According to r²SCAN+rVV10, an antiparallel bilayer of CdI2-type ZnBr2 on GaSe with its upper layer shifted 7/12 of the cell's long diagonal from AbbA AcB stacking (letters from the bottom, anions uppercase, strained to a common lattice, AbbA BaC reached at 1/3) (remark: not checked against measurements) has a ΔE$_{stack}$ w.r.t. AbbA BaC of 7.56 meV per unit cell, an interlayer separation measured between the facing planes of atoms of 3.366 Å and an electrostatic potential jump from the vacuum below to the vacuum above of 75.8 mV.